r2SCAN gives Al2 Be1 O6 Si1 in Pnma (temperature: 600) a κph ∥ c (600 K, BTE, r2SCAN) of 7.50 W/m·K.
r2SCAN predicts that Y3Al5O12 garnet (temperature: 600) has a κph ∥ c (600 K, BTE, r2SCAN) of 5.05 W/m·K.